First-principles data

Task: estimate the r2SCAN-D4/SMD//B3LYP-D4 with no outer waters result for the aqueous conversion of [TeOF(OH)2]⁻ (seesaw, singlet) to [TeO2F]⁻ (trigonal pyramidal, singlet) (balanced with H2O(l)) (remark: not checked against measurements).
Answer: standard Gibbs energy change at 25 °C 12.4 kJ/mol

Task: estimate the DD-r2SCAN result for a N_{O}-V_{Zn} pair in monoclinic GaInO4Zn [P2/m, No. 10] (ordered cation arrangement, O site bonded to 2 Ga and 2 Zn at 1.99 Å on average, net magnetization 2 μB (q = +1), 1 μB (q = 0)) (remark: one charge is never the lowest (negative U); such barriers missed their lab check, and real ones can be far lower).
Answer: classical capture barrier from the configuration-coordinate curves (electron capture at charge +1) 0.03 eV, Marcus capture barrier (electron capture at charge +1) 0.02 eV and Marcus capture barrier (hole capture at charge 0) 0.36 eV

Task: estimate the DFT (r2SCAN) result for an excess helium atom in a-Ti42Si8N50 (in one cell, at the highest saddle of the easiest endless path, with nearby atoms Ti 1.80, N 1.97, Ti 2.07, Ti 2.11 Å away) (remark: a learned potential made the glass).
Answer: Bader charge of He -0.08 e, rough partial volume of He 3.2 Å³ and largest displacement of a host atom (one of N) 0.50 Å

Q: What does DD-RSH-CAM give for the point defect I_{Ge} in Ge (remark: a charge may not be stable; this method missed its lab check)?
A: The lowest stable charge is -1 e.

Q: What does TASK give for a near-interface O_i at the GaN(0001)/Al2O3 interface (3.8 Å into the amorphous Al2O3 from interface 1, the Ga face, (0001), of GaN against Al2O3, bonded to 2 Al + 1 Ga at charge 0, bonded to 2 Al + 1 Ga at charge -2) (remark: one site in one model; one charge is only metastable; includes a wider rearrangement of the stack; the defect moves or rebonds away from this site; the same calculation in HSE06 missed its lab check)?
A: The transition level above valence band of GaN (-1/-2) is -0.04 eV.

Q: What does HSE06 (relaxed in HSE06) give for an O vacancy holding one H in amorphous In-Hf-Zn oxide (In:Hf:Zn = 3:1:2) (remark: a learned potential made the glass; not checked against measurements; leaves out levels buried in the valence band; some of its traps are shallow in r2SCAN, and may ionise in a larger cell)?
A: The standard deviation over sites of the filled Kohn-Sham defect level (charge -1) is 0.38 eV.

Task: estimate the DFT (PBEsol) result for HfO2 in the antipolar Pbca structure with a cation-site Sn doping level of 6.25% (epitaxial constraint: polar phase (001), biaxial strain -2%, orientation of lowest energy for this phase, 1 SQS, Hf30Sn2O64) (remark: not checked against measurements).
Answer: energy relative to the polar Pca21 film -42.7 meV per formula unit

Q: What does DFT (r2SCAN) give for the point defect P_{i} in InP (charge +1, Cs symmetry, local vibrational mode: the highest of 7 found about its light atoms)?
A: The share of the mode's kinetic energy (on the defect's P) is 0.52, the share of the mode's kinetic energy (on a P 2.23 Å from the defect's P, the higher in share of 2 such) is 0.24, the share of the mode's kinetic energy (on a P 2.23 Å from the defect's P, the lower in share of 2 such) is 0.23 and the angle of the motion from a ⟨110⟩ direction (for the defect's P) is 0 degrees.

Task: estimate the LAK on r2SCAN geometries result for a Ga atom (with a share of the trapped electrons; neighbours O at 1.89, 1.90 and 2.04 Å; nearest metal Zn at 2.61 Å; 1.52 Å from the defect) at an O vacancy (charge 0; the missing O was bonded to 2 Ga and 2 Zn; nearest metals Ga at 1.5 Å, Zn at 1.6 Å, Zn at 2.3 Å, Ga at 2.7 Å and Ga at 3.5 Å) in amorphous In-Ga-Zn oxide (In:Ga:Zn = 1:3:6) (remark: such values missed their lab check; a learned potential made the glass).
Answer: quadrupole coupling C_Q of ⁷¹Ga 23.8 MHz and field-gradient asymmetry η 0.72

Task: estimate the DD-r2SCAN result for the point defect Na_{Al} in AlN (total magnetic moment 1 μB for q = -1 and 0 μB for q = -2) (remark: such values missed their lab check).
Answer: vertical emission energy if radiative (electron capture at charge -1) 3.39 eV, vertical photoionization energy (electron release from charge -2) 5.05 eV, vertical emission energy if radiative (hole capture at charge -2) 1.60 eV and vertical photoionization energy (hole release from charge -1) 3.26 eV

Q: What does RPBE give for GB diffusion of Si in the Σ5 (210)[001] symmetric tilt GB of fcc Rh (remark: the same calculation in r2SCAN missed its lab check)?
A: The segregation energy from its most stable site in bulk Rh (negative if bound) is -0.88 eV.

Task: estimate the r2SCAN+rVV10 result for trisilylamine adsorbed on hydroxylated β-Ga2O3(010), with 5.8 terminal OH and 5.8 bridging OH per nm² (molecularly adsorbed at 0.73 per nm²).
Answer: net Bader charge on the adsorbate 0.06 e and vacuum level shift on adsorption -0.08 eV

Q: What does DD-PBE0 on HSE06 geometries give for the point defect Ni_{La} in hexagonal La2O3 [P-3m1, No. 164] (charge -1, spin 1, about C3v symmetry, nucleus: La with 7 O at 2.37 to 2.86 Å, 3.94 Å from the atom with the most spin, mean of 6 alike)?
A: The net spin on the atom (in its Voronoi cell) is 0.002 electrons.

Task: estimate the DD-r2SCAN result for the point defect Co_{i} in AsGa (most stable geometry for each charge state).
Answer: relaxation volume (charge +1, Fermi level at the valence band top) 6.9 Å³, relaxation volume (charge +1, Fermi level at the conduction band bottom) 25.1 Å³, slope of the formation energy with tensile biaxial strain in the (001) plane (charge +1, Fermi level at the valence band top) -37 meV/% and slope of the formation energy with tensile strain under uniaxial stress along [110] (charge +1, Fermi level at the valence band top) -18 meV/%

Task: estimate the hybrid DFT (HSE06) result for a Cu_{Zn}-Ga_{Zn} pair in OZn (charge +1, spin 1/2, about C1 symmetry, nucleus: Cu with 4 O at 1.91 to 2.20 Å, part of the defect and with the most spin) (remark: not checked against measurements).
Answer: quadrupole coupling eQVzz/h of ⁶³Cu 124 MHz and field-gradient asymmetry η 0.48

Q: What does r2SCAN+rVV10//rev-vdW-DF2 give for RuOF4(a) → RuOF3(a) + F(a) on the Ru(0001) surface with a preadsorbed zinc density of 15.7 atoms/nm² (slab area 1.02 × 10⁻¹⁴ cm² per cell) (remark: the same calculation in rev-vdW-DF2 missed its lab check on clean surfaces' barriers; the barrier may be far too high, as the path may not begin at the reactant's lowest pose)?
A: The energy of the transition state relative to the gas-phase reactant is -3.49 eV.